Mn4NbPt15 (space group P4/mmm); DFT (r2SCAN); NN Mn–Pt separation: 2.74 angstrom; distance between nearest platinum atoms: 2.76 angstrom; NN Nb–Pt separation: 2.77 angstrom
CoNi2Rb2S4 (space group Fmmm); DFT (r2SCAN); Vzz(Rb): -3.28 ×10²¹ V/m²; EFG asymmetry (Rb): 0.11; magnitude of CQ(Rb): 10.6 MHz; max. NQR freq. (Rb): 5.31 MHz; Vzz(Ni): -12.0 ×10²¹ V/m²; EFG asymmetry (Ni): 0.48
Cs2SSe4 (space group P-1); r2SCAN+rVV10; energy separation ΔE to the next valence band: 0.16 eV
CoPd2 (space group I4/mmm); DFT (r2SCAN); Vzz(Co): -5.16 ×10²¹ V/m²; EFG asymmetry (Co): 0.00; magnitude of CQ(Co): 52.4 MHz; max. NQR freq. (Co): 11.2 MHz; Vzz(Pd): 2.80 ×10²¹ V/m²; EFG asymmetry (Pd): 0.00
Al3CoZr (space group Pnma); DFT (r2SCAN); reflectivity for light of wavelength 450 nm: 48 %; reflectivity for light of wavelength 550 nm: 45 %; reflectivity for light of wavelength 633 nm: 47 %; reflectivity for light of wavelength 650 nm: 47 %
Mg6GaBi (space group Amm2); DFT (r2SCAN); K0: 43 GPa
Ba2BiPSn (space group P21/m); r2SCAN+rVV10; C_abs/V of a small sphere in water (400–700 nm): 11 μm²/μm³; C_abs/V of a small sphere in water (700–1350 nm): 2.7 μm²/μm³
GePt2Sc2Si3 (space group Cm); DFT (r2SCAN); C11: 228 GPa; C12: 85.7 GPa; C13: 80.7 GPa; C22: 260 GPa; C23: 114 GPa; C33: 199 GPa